compound  symmetry  functional  formation energy [eV per atom]
tetragonal ordered Zr0.5Ti0.5N  #123  GGA-PBEsol  -1.88